Calculated properties

We ran MVS on the Pd_Al defect in yttrium orthoaluminate (space group Pnma) (12.5% Pd-doped) and found that its total spin moment per cell is 1.003 μ_B and its largest local magnetic moment (spin contribution) is 0.694 μ_B.
We ran hybrid DFT (HSE06) on the neutral V_Hf defect in HfPdGe (space group P6₃mc) (36-atom host supercell) and found that its D(E) averaged from about 0.4 eV below to about 0.4 eV above E_F is 0.295 states/eV per atom.
When Mn₈Co₄SiGe₃ (space group P4̄3m) is calculated with PET-OMat-S (machine-learned potential), the K_0 is 207 GPa.
We ran hybrid DFT (HSE06) on the Ru_Co defect (4-fold site) in Co₅B₂P (space group Fmmm) (1 of 20 replaced) (remark: doubtful: the cells may be in different spin or electronic states, so their differences needn't come from the stated change) and found that its total spin moment per cell is 22.91 μ_B.
We ran DFT (PBEsol) on a (001) film of CrPd₄ (~8 Å thick) (remark: not the ground state) and found that its magnetization M is 0.66 μB per atom.
We ran WC on Ir₂ZnAl (110) (space group Fm3̄m) (12.7 Å thin film) (remark: doubtful) and found that its D(E) averaged from about 0.2 eV below to about 0.2 eV above E_F is 0.561 states/eV per atom.
We ran DFT (PBEsol) on a sheet of germanium telluride and found that its a is 4.615 Å, its lattice parameter b is 8.582 Å and its vertical distance between the top and bottom atoms is 3.432 Å.
When La₂Zn₂SiGe (space group C2/m) is calculated with DFT (PBEsol), the ΔE_f is -0.69 eV per atom.
We ran DFT (r2SCAN) on the (010) surface of Pt6Ni5P (space group Immm) (10.4 Å film) and found that its vacuum work function is 5.22 eV.
When D022-TiNi₃ (100) (5.3 Å thin film) is calculated with DFT (r2SCAN), the mean nearest-neighbor separation is 2.467 Å, the vertical distance between the film's topmost and bottommost nuclei is 3.522 Å and the shortest nearest-neighbor distance is 2.453 Å.
When γ-copper iodide (110) (8.4 Å thin film) is calculated with DFT (PBEsol), the surface energy σ is 0.16 J/m².
We ran BLYP on LaScTa₂O₈ (space group P2) (remark: doubtful) and found that its effective mass of electrons is 2.34 m_e.
When Rb₂MgFeH₆ (space group P3̄m1) is calculated with hybrid DFT (HSE06), the a is 6.015 Å, the c lattice constant is 4.783 Å, the calculated density is 2.849 g/cm3, the mean nearest-neighbor separation is 1.929 Å and the Rb–neighbour distance averaged over the 9 closest atoms is 2.981 Å.
We ran DFT (PBEsol) on Pr₂BiO₂ (101) (space group I4/mmm) (7.6 Å thin film) and found that its D(E) averaged from about 0.2 eV below to about 0.2 eV above E_F is 2.546 states/eV per atom and its largest local magnetic moment (spin contribution) is 1.812 μ_B.
When In₂Al₂PSb₂As (space group Cmm2) is calculated with MACE-MPA-0 (machine-learned potential), the Voigt–Reuss–Hill shear modulus is 24.24 GPa, the Young's modulus (Voigt–Reuss–Hill average) is 63.52 GPa, the highest Γ-point phonon frequency of the simulation cell is 356.4 cm⁻¹, the energy of mixing ΔE_mix (reference states: In₂Al₂PAs₃ and In₂Al₂PSb₃, both in space group Cmm2) is 15.81 meV per atom, the VRH Poisson's ratio is 0.310 and the Vickers hardness predicted by an empirical model is 3.660 GPa.
We ran DFT (PBEsol) on the neutral V_Ge defect in Cu₂HgGeSe₂Te₂ (space group Fmm2) (32-atom host supercell) and found that its D(E) averaged from about 0.4 eV below to about 0.4 eV above E_F is 0.454 states/eV per atom.